With PET-MAD-S 1.6 (machine-learned potential), we obtain for CuAu-ordered InGaSb2 (-4.5% biaxial strain in the (110) plane) an E_strained − E_unstrained of 28.97 meV atom⁻¹ and a mean in-plane stress (negative in compression) of -3.375 GPa. Calculations on InGa2Al2As5 in I-4m2 (+1% biaxial strain in the (001) plane) with GFN1-xTB (tight binding) yield an E_strained − E_unstrained of 0.927 meV atom⁻¹ and a mean in-plane stress (negative in compression) of 0.623 GPa. With PET-OMAD-S (machine-learned potential), we obtain for Hf2Zr3N5 in R-3m (-1.2% uniaxial strain along [1-100]) an E_strained − E_unstrained of 1.600 meV atom⁻¹ and a tension-positive uniaxial stress of -3.674 GPa. With SevenNet-0 (machine-learned potential), we obtain for Si6Ge5C in Cm (+5.4% shear strain between [001] and [010]) an E_strained − E_unstrained of 5.213 meV atom⁻¹ and a shear component of the stress tensor of 1.581 GPa. Calculations on PSe in P-3m1 (+2.25% uniaxial strain along [11-20]) with DFT (LDA) yield an E_strained − E_unstrained of 3.433 meV atom⁻¹ and a tension-positive uniaxial stress of 2.575 GPa. Calculations on tetragonal calcium titanium oxide perovskite (+2.25% uniaxial strain along [100]) with rigid-ion Morse (force field) yield an E_strained − E_unstrained of 4.162 meV atom⁻¹ and a tension-positive uniaxial stress of 5.217 GPa. Calculations on Mo2CoS4 in C2/m (+1% biaxial strain in the (010) plane) with PET-OMat-S (machine-learned potential) yield an E_strained − E_unstrained of 1.889 meV atom⁻¹ and a mean in-plane stress (negative in compression) of 1.960 GPa. Calculations on SrCaO2 in R-3m (+2.4% uniaxial strain along [0001], other dimensions held) with rigid-ion Morse (force field) yield an E_strained − E_unstrained of 3.889 meV atom⁻¹ and a tension-positive uniaxial stress of 3.411 GPa. Calculations on Ca3SnI8 in P3m1 (+1% biaxial strain in the (0001) plane, other dimensions held) with rev-vdW-DF2 yield an E_strained − E_unstrained of 0.887 meV atom⁻¹ and a mean in-plane stress (negative in compression) of 0.368 GPa. Calculations on In3SbP2 in I-4m2 (-1.5% biaxial strain in the (110) plane) with DFT (LDA) (remark: doubtful: it includes the strain energy of another functional's geometry) yield an E_strained − E_unstrained of -6.835 meV atom⁻¹. With DFT-PBEsol, we obtain for Fe2C in Pnnm (+3% biaxial strain in the (100) plane) (remark: doubtful) an E_strained − E_unstrained of 15.31 meV atom⁻¹. Calculations on magnesium tin nitride (MgSnN2) in P3m1 (-1% biaxial strain in the (0001) plane) with MACE-MPA-0+D3(BJ) (machine-learned potential) yield an E_strained − E_unstrained of 2.252 meV atom⁻¹ and a mean in-plane stress (negative in compression) of -2.589 GPa. With PET-OMAD-S (machine-learned potential), we obtain for zinc(II) sulfide (ZnS) in P63mc (-0.8% biaxial strain in the (11-20) plane) an E_strained − E_unstrained of 1.029 meV atom⁻¹ and a mean in-plane stress (negative in compression) of -1.073 GPa. With PET-OMAD-S+D3(BJ) (machine-learned potential), we obtain for Ga2TeSe in P-6m2 (+1% uniaxial strain along [11-20]) an E_strained − E_unstrained of 0.559 meV atom⁻¹ and a tension-positive uniaxial stress of 0.698 GPa. Calculations on InGa2Al2N5 in Cm (+2.4% uniaxial strain along [001], other dimensions held) with PET-OMat-S (machine-learned potential) yield an E_strained − E_unstrained of 5.106 meV atom⁻¹ and a tension-positive uniaxial stress of 5.632 GPa. With SevenNet-0 (machine-learned potential), we obtain for rutile stannic oxide in P42/mnm (+1% biaxial strain in the (110) plane) an E_strained − E_unstrained of 3.365 meV atom⁻¹ and a mean in-plane stress (negative in compression) of 4.192 GPa.